First-principles data

At the MS-B86bl level, hexagonal Hg2U(10-10) (space group P6/mmm) (8.8 Å film) shows an average DOS within approximately ±0.2 eV of the Fermi level of 1.679 states/eV per atom, a spin polarization around the Fermi energy of 63.10 % and a maximum local spin moment of 3.195 μ_B.